Formula  Symmetry  Functional  Result  experiment
olivine Mg$_{2}$GeO$_{4}$  -  DFT (r2SCAN)  density ρ 4.04 g cm⁻³; energy relative to competing phases 18 meV/atom; cohesive energy of the solid 5.22 eV per atom  density 4.04 g/cm³ (olivine)
chalcopyrite SnBeAs$_{2}$  -  r2SCAN+rVV10  density ρ 5.24 g cm⁻³; energy relative to competing phases -77 meV/atom; cohesive energy of the solid 3.62 eV per atom  -
ordered Ga$_{1.5}$Al$_{0.5}$O$_{3}$  P-1, no. 2  DFT (r2SCAN)  density ρ 5.42 g cm⁻³; energy relative to competing phases 3 meV/atom; cohesive energy of the solid 5.30 eV per atom  -
CrBa$_{3}$Se$_{5}$  P6$_{3}$/mcm, no. 193  DFT (r2SCAN)  density ρ 5.64 g cm⁻³; energy relative to competing phases 53 meV/atom; cohesive energy of the solid 4.26 eV per atom; density of states at the Fermi level 0.07 per eV per atom  -
Bi2Te  P-3m1  DFT-LDA  density ρ 9.14 g cm⁻³; energy relative to competing phases -1 meV/atom; density of states at the Fermi level 0.05 per eV per atom  -
V$_{4}$NiCuO$_{12}$  P-1, no. 2  r2SCAN+U  density ρ 4.31 g cm⁻³  -
AlZnBS$_{4}$  I-4, no. 82  r2SCAN+rVV10  density ρ 2.97 g cm⁻³; energy relative to competing phases 23 meV/atom; cohesive energy of the solid 4.33 eV per atom  -
CuNaTe  P4/nmm, no. 129  DFT (r2SCAN)  density ρ 5.26 g cm⁻³; energy relative to competing phases 34 meV/atom; cohesive energy of the solid 3.00 eV per atom  -
Li3Ag2  Cmcm  r2SCAN+rVV10  density ρ 4.92 g cm⁻³; energy relative to competing phases 6 meV/atom; cohesive energy of the solid 2.36 eV per atom; density of states at the Fermi level 0.31 per eV per atom  -
Li4Sn3  Immm  DFT (r2SCAN)  density ρ 4.56 g cm⁻³; energy relative to competing phases 14 meV/atom; cohesive energy of the solid 2.65 eV per atom; density of states at the Fermi level 0.27 per eV per atom  -
GdCaSb  I4/mmm, no. 139  DFT (r2SCAN)  density ρ 5.74 g cm⁻³; energy relative to competing phases 16 meV/atom; cohesive energy of the solid 3.90 eV per atom; density of states at the Fermi level 0.49 per eV per atom  -
Rb3BP2  C2/c  DFT (r2SCAN)  density ρ 2.79 g cm⁻³; energy relative to competing phases -132 meV/atom; cohesive energy of the solid 3.08 eV per atom  -
In$_{3}$Co$_{2}$  C2/m, no. 12  DFT (r2SCAN)  density ρ 8.38 g cm⁻³; energy relative to competing phases 86 meV/atom; cohesive energy of the solid 3.25 eV per atom; density of states at the Fermi level 0.33 per eV per atom  -
Cr3Rh7  C2/m  DFT (r2SCAN)  density ρ 10.71 g cm⁻³; energy relative to competing phases 11 meV/atom; cohesive energy of the solid 4.98 eV per atom; density of states at the Fermi level 0.90 per eV per atom  -
ordered HfGe$_{0.5}$Si$_{1.5}$  C222$_{1}$, no. 20  DFT (r2SCAN)  density ρ 8.68 g cm⁻³; energy relative to competing phases 112 meV/atom; cohesive energy of the solid 5.56 eV per atom; density of states at the Fermi level 0.29 per eV per atom  -
Y$_{5}$GeTe$_{5}$  C2/m, no. 12  r2SCAN+rVV10  density ρ 5.67 g cm⁻³; energy relative to competing phases -4 meV/atom; cohesive energy of the solid 5.07 eV per atom; density of states at the Fermi level 0.22 per eV per atom  -
ZrHfC  C2/m, no. 12  DFT (r2SCAN)  density ρ 9.27 g cm⁻³; energy relative to competing phases 41 meV/atom; cohesive energy of the solid 7.28 eV per atom; density of states at the Fermi level 0.58 per eV per atom  -
Ga$_{2}$Mg$_{2}$S$_{5}$  P-3m1, no. 164  r2SCAN+rVV10  density ρ 3.22 g cm⁻³; energy relative to competing phases 8 meV/atom; cohesive energy of the solid 4.00 eV per atom  -
Cu$_{2}$MgP$_{2}$O$_{8}$  P1, no. 1  r2SCAN+U+rVV10  density ρ 4.06 g cm⁻³; energy relative to competing phases 0 meV/atom  -
Ba3SrCa2W2O12  P1  r2SCAN+rVV10  density ρ 6.55 g cm⁻³; energy relative to competing phases 8 meV/atom; cohesive energy of the solid 6.33 eV per atom  -
Ca2PdZn2  Immm  DFT (r2SCAN)  density ρ 4.84 g cm⁻³; energy relative to competing phases 23 meV/atom; cohesive energy of the solid 2.72 eV per atom; density of states at the Fermi level 0.55 per eV per atom  -
SrAl12O19  P63mc  DFT (r2SCAN)  density ρ 4.02 g cm⁻³; energy relative to competing phases -5 meV/atom; cohesive energy of the solid 6.41 eV per atom  -
Co$_{4}$Fe$_{3}$Ge  R-3m, no. 166  DFT (r2SCAN)  density ρ 8.56 g cm⁻³; energy relative to competing phases 2 meV/atom; cohesive energy of the solid 4.80 eV per atom; density of states at the Fermi level 0.20 per eV per atom  -
Ti$_{5}$Sc$_{3}$N$_{8}$  R-3m, no. 166  DFT (PBEsol)  density ρ 5.11 g cm⁻³; energy relative to competing phases 8 meV/atom; density of states at the Fermi level 0.35 per eV per atom  -
Mg2ScO3  Immm  DFT (r2SCAN)  density ρ 3.89 g cm⁻³; energy relative to competing phases 222 meV/atom; cohesive energy of the solid 5.53 eV per atom; density of states at the Fermi level 0.18 per eV per atom  -
Dy2CoGa6  Fm-3m  DFT (r2SCAN)  density ρ 8.45 g cm⁻³; energy relative to competing phases 25 meV/atom; density of states at the Fermi level 0.25 per eV per atom  -
Pr3Ni2B2N3  I4/mmm  DFT (r2SCAN)  density ρ 7.33 g cm⁻³; energy relative to competing phases -4 meV/atom; density of states at the Fermi level 0.41 per eV per atom  -
TlIn3Se4  I422  r2SCAN+rVV10  density ρ 6.50 g cm⁻³; energy relative to competing phases 50 meV/atom; cohesive energy of the solid 3.25 eV per atom  -
Al$_{3}$Pt$_{4}$Pr$_{2}$  Cmce, no. 64  DFT (r2SCAN)  density ρ 11.23 g cm⁻³; energy relative to competing phases 35 meV/atom; density of states at the Fermi level 0.48 per eV per atom  -
Sn$_{2}$Ga$_{2}$Ca$_{3}$  Immm, no. 71  DFT (r2SCAN)  density ρ 4.32 g cm⁻³; energy relative to competing phases 10 meV/atom; cohesive energy of the solid 3.31 eV per atom; density of states at the Fermi level 0.25 per eV per atom  -
Mo$_{2}$ScBi$_{3}$O$_{12}$  C2/c, no. 15  DFT (r2SCAN)  density ρ 6.89 g cm⁻³; energy relative to competing phases -9 meV/atom; cohesive energy of the solid 5.22 eV per atom  -
Ir$_{5}$Ta$_{4}$  I4/mmm, no. 139  DFT (r2SCAN)  density ρ 19.72 g cm⁻³; energy relative to competing phases 34 meV/atom; cohesive energy of the solid 8.14 eV per atom; density of states at the Fermi level 0.61 per eV per atom  -